Calculated properties

| Crystal | Case | Theory | Remark | Result |
|---|---|---|---|---|
| oxygen vacancy with an added hydrogen atom near the interface of orthorhombic Hf0.5Zr0.5O2(100) deposited on amorphous SiO2 | in orthorhombic Hf0.5Zr0.5O2, 3.0 Å from interface 1 | DFT-HSE06 | one site in one model; a metastable level; the passivant doesn't stay bonded at the defect; a nearby site is lower; a lower state of another sort isn't counted; this method missed its lab check | Fermi energy, from the orthorhombic Hf0.5Zr0.5O2 VBM, at which charge states +2 and +1 are equally stable 1.38 eV |
| O vacancy with 2 N in place of 2 O beside it near the interface of orthorhombic Hf0.5Zr0.5O2(100) on amorphous Al2O3 | in the amorphous Al2O3, 0.0 Å away from interface 1 | HISS | one site in one model; a metastable level in HSE06; involves a charge at which two N have bonded as N2 or its anion; includes a wider rearrangement of the stack; the same calculation in HSE06 missed its lab check | Fermi energy, from the orthorhombic Hf0.5Zr0.5O2 VBM, at which charge states +5 and +4 are equally stable 2.57 eV; Fermi energy, from the orthorhombic Hf0.5Zr0.5O2 VBM, at which charge states +4 and +3 are equally stable 3.30 eV; Fermi energy, from the orthorhombic Hf0.5Zr0.5O2 VBM, at which charge states +3 and +2 are equally stable 2.51 eV; Fermi energy, from the orthorhombic Hf0.5Zr0.5O2 VBM, at which charge states +2 and +1 are equally stable 4.91 eV |